Computed values

## NH2/NH-terminated amorphous Si3N4 (4.3 NH2/nm², 4.3 NH/nm²), bis(ethylcyclopentadienyl)ruthenium adsorbed on a full inhibitor layer of CF3COOH (bound by CF3COOH + NH2* → C2O2F3* + NH3; 3.4 per nm²), supercell area of 1.16 nm²
r²SCAN+rVV10 results
remark: one patch of a glass that a learned potential made; the slab has a lower form
minimum interatomic distance between H of the adsorbed molecule and F of the inhibitor layer: 2.35 Å
z(Ru, precursor) − z(top heavy atom, undisturbed layer): 0.6 Å
total Bader charge of the adsorbed molecule: 0.06 e

## TiN (100), bare, bis(ethylcyclopentadienyl)ruthenium adsorbed on a full inhibitor layer of hexafluoroacetylacetone (enol) (bound by Hhfac → C5HO2F6* + ½ H2; 2.8 per nm²), supercell area of 1.78 nm²
r²SCAN+rVV10 results
remark: its electronic state is in doubt
minimum interatomic distance between H of the adsorbed molecule and F of the inhibitor layer: 2.47 Å
z(Ru, precursor) − z(top heavy atom, undisturbed layer): 2.6 Å
total Bader charge of the adsorbed molecule: 0.10 e